Crystal; Symmetry; Theory; Result
orthorhombic Sc6IrZn5; Cmmm; DFT-r2SCAN; ⟨ε2^inter⟩ (800–2500 nm) 20
monoclinic Na2NpO3; C2/m; DFT-r2SCAN; "energy above the convex hull 0.0 meV atom⁻¹; cohesive energy (E_coh) 5.17 eV/atom; mass density 6.46 g/cm³; formation energy with SOC -2.666 eV/atom"
tetragonal MnGaSi; I4/mmm; DFT-r2SCAN; "closest Mn–Si contact distance 2.33 Å; smallest gallium–gallium separation d_min 2.53 Å"
Mn5Fe3; Cmmm; DFT-r2SCAN; "bulk resistivity times mean free path along the axis where the product is largest 28.0 ×10⁻¹⁶ Ω m²; spin polarization of the current -16 %"
trigonal AgPd2Se3; P-3m1; DFT-r2SCAN; "B/G ratio 3.22; longitudinal sound velocity vL 3.41 km s⁻¹; transverse speed of sound 1.60 km s⁻¹; mean acoustic wave velocity 1.80 km s⁻¹; Debye temperature θD 196 K; lower limit of lattice thermal conductivity 0.49 W/(m·K)"
orthorhombic ScMgInGa; Pmmm; DFT-r2SCAN; "optical absorption per unit volume of a small spherical particle in water between 400 and 700 nm 14 μm²/μm³; optical absorption per unit volume of a small spherical particle in water between 700 and 1350 nm 4.4 μm²/μm³"
tetragonal BaAg2SnAs; I4mm; r²SCAN+rVV10; "zz component of the Ba electric-field-gradient tensor in its principal axis system 1.28 ×10²¹ V/m²; asymmetry parameter η of the Ba EFG tensor 0.00; absolute value of the nuclear quadrupole coupling constant of barium 7.28 MHz; frequency of the uppermost Ba NQR line 3.64 MHz; zz component of the Ag electric-field-gradient tensor in its principal axis system -1.82 ×10²¹ V/m²; asymmetry parameter η of the Ag EFG tensor 0.53"
tetragonal Rb2TcOCl5; I4mm; r²SCAN+rVV10; "electron effective mass for density of states calculations 9.0 m0; NC (300 K) 6.8e+20 cm⁻³; E_CB2 − E_CB1 0.00 eV; effective mass of holes 2.9 m0; effective hole mass for density of states calculations 6.6 m0; effective density of states in the valence band at 300 K 4.2e+20 cm⁻³"